Simulation summary

## TmYBi2 (space group P-3m1)
DFT (r2SCAN) results
E_f: -1.03 eV per atom

## Cu2SiSe3 (space group No. 9)
hybrid DFT (HSE06) results
E_f: -0.42 eV per atom

## Mn3Al2Si3O12 (space group No. 230)
r²SCAN+U results
E_f: -2.90 eV per atom
observed: formation enthalpy = -5693.6 kJ/mol (spessartine, 298 K)

## CsAgZrS3 (space group No. 11)
DFT (r2SCAN) results
E_f: -1.40 eV per atom

## MgGeP2 (space group No. 33)
DFT (r2SCAN) results
E_f: -0.40 eV per atom

## Mg45Cd3N32 (space group R3)
r²SCANh results
E_f: -0.83 eV per atom

## MgCd2BeTe4 (space group No. 82)
r²SCAN+rVV10 results
E_f: -0.61 eV per atom

## Sc5ZnSb3 (space group No. 193)
r²SCAN+rVV10 results
E_f: -0.88 eV per atom

## Cs2Ag7Cd8 (space group No. 147)
r²SCAN+rVV10 results
E_f: -0.03 eV per atom

## BaNi5Ga3 (space group No. 67)
DFT (r2SCAN) results
E_f: -0.31 eV per atom

## Sc2ZrRe3Os2 (space group R-3m)
DFT (r2SCAN) results
E_f: -0.35 eV per atom

## Y4Ir3 (space group No. 220)
DFT (r2SCAN) results
E_f: -0.78 eV per atom